the reaction Ir(CH2CHCHCH2)(Cp)* → Ir(CH2CHCHCH2)* + (Cp)* on Ir(211) precovered with 7.7 CO per nm² (A = 1.82 nm²) was studied in harmonic transition-state theory on RPBE//rev-vdW-DF2 (remark: the barrier may be too high, as the path starts above the reactants' lowest state; DFT didn't follow the whole path; may be too fast, as any rise to the separated fragments isn't counted), where its log10 of the reaction probability per collision from the gas (300 °C, if the layer doesn't block it) equals -37.8.